DFT results

According to r2SCAN+rVV10, SiMe3Cl adsorbed on bare tetragonal W2N(001), of the β-Mo2N type (intact molecule, surface coverage 0.68 nm^-2) (remark: the surface is metastable, as it has a lower form; at best metastable, as a reacted form is lower in r2SCAN+rVV10) has a net Bader charge on the adsorbate of -0.05 e and a work function change on adsorption of -0.87 eV.